Computed values

the Mn-Cu-Zn compound MnCuZn$_{6}$ [No. 123] (biaxial ε$_{∥}$ = +1%, (001) plane) was studied in PET-OMat-S (machine-learned potential), where its E$_{strained}$ − E$_{unstrained}$ equals 0.697 meV atom⁻¹ and its mean in-plane normal stress in the tension-positive convention equals 0.986 GPa.